Simulation summary

formula  system  theory  remark  C_Q (e²qQ/h) of ¹⁷O [MHz]
amorphous InGaZnO_x (In/Ga/Zn molar ratio 2/3/1)  O atom (bonded to 2 In and 1 Ga; 3.17 Å from the defect) at an O vacancy holding two H (charge +2; as one H on metal and a hydroxyl; the missing O was bonded to 1 In and 2 Ga; nearest metals Ga at 1.9 Å, In at 1.9 Å, Ga at 3.1 Å, Ga at 3.2 Å and Ga at 3.6 Å)  LAK on r2SCAN geometries  such values missed their lab check; a learned potential made the glass; includes a lasting rearrangement of the glass  5.03
amorphous InGaZnO_x (In/Ga/Zn molar ratio 2/1/2)  O atom (bonded to 2 In, 1 Ga and 1 Zn; 3.32 Å from the defect) at an O vacancy (charge 0; the missing O was bonded to 3 In and 1 Zn; nearest metals In at 1.7 Å, Zn at 1.8 Å, In at 2.1 Å, In at 2.6 Å and Zn at 3.5 Å)  LAK on r2SCAN geometries  such values missed their lab check; a learned potential made the glass  -3.33
amorphous InGaZnO_x (In/Ga/Zn molar ratio 1/4/1)  O atom (bonded to 3 Ga; 1.77 Å from the defect) at an O vacancy (charge +2; the missing O was bonded to 3 Ga; nearest metals Ga at 2.4 Å, Ga at 2.8 Å, Ga at 2.9 Å, Ga at 3.2 Å and Ga at 3.3 Å)  HSE06 on r2SCAN geometries  such values missed their lab check; a learned potential made the glass; includes a lasting rearrangement of the glass  4.43
a-InGaO (In:Ga = 1:2)  O atom (bonded to 1 In and 2 Ga; 2.84 Å from the defect) at an O vacancy holding two H (charge 0; as two H on metals; the missing O was bonded to 2 Ga; nearest metals Ga at 1.7 Å, Ga at 1.9 Å, Ga at 2.6 Å, In at 3.4 Å and In at 3.5 Å)  LAK on r2SCAN geometries  such values missed their lab check; a learned potential made the glass; includes a lasting rearrangement of the glass  4.98